According to r2SCAN on HSE06 geometries, a H_i-H_i pair in 4H-SiC (space group P63mc, no. 186) (4H polytype, charge -1, spin 1/2, about C1 symmetry, nucleus: C with 4 Si at 1.88 to 1.95 Å and 1 H at 2.10 Å, 2.1 Å from the atom with the most spin) (remark: this charge is never the stable one; in a test radical the isotropic part was over 25% off the all-electron value) has a ¹³C isotropic hyperfine parameter a_iso of 26.8 MHz and a ¹³C anisotropic hyperfine parameter b (A∥ = a + 2b) of 4.21 MHz.